First-principles data

Q: What does r²SCAN give for the (100) face of Ba<sub>2</sub>CdP<sub>2</sub> (Cmc2<sub>1</sub>) (8.9 Å thick)?
A: The surface formation energy is 0.83 J/m^2.

Q: What does r²SCAN give for the (111) face of Pd<sub>2</sub>P (Fm-3m) (13.0 Å thick)?
A: The surface formation energy is 0.81 J/m^2.

Task: estimate the PET-MAD-S 1.6 (machine-learned potential) result for the (001) face of SrGeN<sub>2</sub> (P2<sub>1</sub>/c) (7.9 Å thick).
Answer: surface formation energy 1.29 J/m^2

Task: estimate the PET-MAD-S 1.6 (machine-learned potential) result for the (001) face of PbF<sub>3</sub> (Fm-3m) (13.5 Å thick).
Answer: surface formation energy 0.19 J/m^2